First-principles data

Q: What does r2SCAN+rVV10 give for an SnS-type monolayer of Si2STe (Si and S above, Si and Te below) (lowest form kept from a search in a 2×2 cell, on the polar form's lattice, space group P1) (remark: not checked against measurements; only roughly relaxed, and may have returned to the polar or another known form)?
A: The magnitude of the potential step across it is 0.60 V and the geometric thickness (between the outermost planes of atomic centers) is 4.40 angstrom.